Within r2SCAN on HSE06 geometries, antisite Si on the C sublattice in 3C-carborundum (3C polytype, charge +1, spin 1/2, about Cs symmetry, nucleus: C with 4 Si at 1.88 to 1.90 Å, 3.1 Å from the atom with the most spin, mean of 2 alike) is found to have a Voronoi atomic spin population ρ of 0.049 electrons.
Within DD-PBE0 on HSE06 geometries, N on O's site next to Sr on Hf's site in HfO2 in Pca21 (charge 0, spin 1/2, on the O site with 3 Hf at a mean 2.10 Å, about C1 symmetry, nucleus: Hf with 7 O at 1.99 to 2.66 Å and 1 N at 2.17 Å, 2.17 Å from the atom with the most spin) (remark: the electron may be partly the host's own) is found to have a Voronoi atomic spin population ρ of -0.003 electrons.